DFT results

At the scalar-relativistic CCSD(T) level, an isolated pair of neutral F and Al atoms (lowest electronic state found, relative to the separate atoms) (remark: not checked against measurements) shows an E_int at R = 0.8 Å of 76.37 eV, an E_int at R = 0.9 Å of 41.39 eV, an E_int at R = 1 Å of 20.18 eV, an E_int at R = 1.1 Å of 7.768 eV, an E_int at R = 1.2 Å of 0.637 eV and an E_int at R = 1.3 Å of -3.354 eV.
According to scalar-relativistic ωB97M-V, the isolated neutral K–Se diatomic system (lowest-energy electronic solution found, vs. two non-interacting atoms) (remark: not checked against measurements) has an E_int at R = 1.1 Å of 79.49 eV, an E_int at R = 1.2 Å of 52.49 eV, an E_int at R = 1.3 Å of 35.04 eV, an E_int at R = 1.4 Å of 23.79 eV, an E_int at R = 1.5 Å of 16.45 eV and an E_int at R = 1.6 Å of 11.32 eV.
At the scalar-relativistic LDA level, the isolated neutral Rb–Hg diatomic system (lowest-energy electronic solution found, vs. two non-interacting atoms) (remark: not checked against measurements) shows an E_int at R = 0.35 Å of 10051.0 eV, an E_int at R = 0.4 Å of 6935.2 eV, an E_int at R = 0.45 Å of 4879.7 eV, an E_int at R = 0.5 Å of 3469.3 eV, an E_int at R = 0.6 Å of 1872.8 eV and an E_int at R = 0.7 Å of 1094.4 eV.
At the scalar-relativistic Hartree-Fock level, the isolated neutral Ga–Cd diatomic system (lowest-energy electronic solution found, vs. two non-interacting atoms) (remark: not checked against measurements) shows an E_int at R = 0.3 Å of 9227.4 eV, an E_int at R = 0.35 Å of 6173.9 eV, an E_int at R = 0.4 Å of 4323.4 eV, an E_int at R = 0.45 Å of 3112.6 eV, an E_int at R = 0.5 Å of 2214.6 eV and an E_int at R = 0.6 Å of 1184.4 eV.
According to scalar-relativistic PBE0, an isolated pair of neutral Cr and Zr atoms (lowest electronic state found, relative to the separate atoms) (remark: not checked against measurements) has an E_int at R = 0.25 Å of 9892.7 eV, an E_int at R = 0.3 Å of 6579.3 eV, an E_int at R = 0.35 Å of 4387.7 eV, an E_int at R = 0.4 Å of 3032.3 eV, an E_int at R = 0.45 Å of 2177.0 eV and an E_int at R = 0.5 Å of 1597.5 eV.
According to scalar-relativistic Hartree-Fock, the isolated neutral Be–Zn diatomic system (lowest-energy electronic solution found, vs. two non-interacting atoms) (remark: not checked against measurements) has an E_int at R = 0.1 Å of 8511.4 eV, an E_int at R = 0.125 Å of 5928.9 eV, an E_int at R = 0.15 Å of 4312.0 eV, an E_int at R = 0.2 Å of 2458.1 eV, an E_int at R = 0.25 Å of 1507.6 eV and an E_int at R = 0.3 Å of 985.2 eV.
At the scalar-relativistic MP2 level, the isolated neutral Co–Hf diatomic system (lowest-energy electronic solution found, vs. two non-interacting atoms) (remark: not checked against measurements; lacks spin-orbit coupling, which matters here; less sure, as one determinant describes the pair poorly) shows an E_int at R = 1 Å of 118.2 eV and an E_int at R = 1.1 Å of 66.63 eV.
According to scalar-relativistic PBE0, the isolated neutral Ca–Mn diatomic system (lowest-energy electronic solution found, vs. two non-interacting atoms) (remark: not checked against measurements) has an E_int at R = 0.5 Å of 962.4 eV, an E_int at R = 0.6 Å of 533.2 eV, an E_int at R = 0.7 Å of 289.7 eV, an E_int at R = 0.8 Å of 167.8 eV, an E_int at R = 0.9 Å of 104.1 eV and an E_int at R = 1 Å of 65.82 eV.
According to scalar-relativistic MP2, the isolated neutral N–Ba diatomic system (lowest-energy electronic solution found, vs. two non-interacting atoms) (remark: not checked against measurements) has an E_int at R = 0.6 Å of 450.2 eV, an E_int at R = 0.7 Å of 274.6 eV, an E_int at R = 0.8 Å of 173.2 eV, an E_int at R = 0.9 Å of 108.4 eV, an E_int at R = 1 Å of 66.15 eV and an E_int at R = 1.1 Å of 39.23 eV.
According to scalar-relativistic CCSD(T), the isolated neutral Ne–Sb diatomic system (lowest-energy electronic solution found, vs. two non-interacting atoms) (remark: not checked against measurements) has an E_int at R = 1.1 Å of 56.62 eV, an E_int at R = 1.2 Å of 35.91 eV, an E_int at R = 1.3 Å of 23.22 eV, an E_int at R = 1.4 Å of 15.38 eV, an E_int at R = 1.5 Å of 10.49 eV and an E_int at R = 1.6 Å of 7.400 eV.
At the scalar-relativistic r2SCAN level, the isolated neutral Mn–Zn diatomic system (lowest-energy electronic solution found, vs. two non-interacting atoms) (remark: not checked against measurements) shows an E_int at R = 2 Å of 1.334 eV, an E_int at R = 2.2 Å of 0.603 eV, an E_int at R = 2.4 Å of 0.252 eV, an E_int at R = 2.6 Å of 0.008 eV and an E_int at R = 2.8 Å of -0.100 eV.
According to scalar-relativistic r2SCAN, an isolated pair of neutral Zr and Os atoms (lowest electronic state found, relative to the separate atoms) (remark: not checked against measurements) has an E_int at R = 0.8 Å of 626.1 eV, an E_int at R = 0.9 Å of 372.0 eV and an E_int at R = 1 Å of 221.8 eV.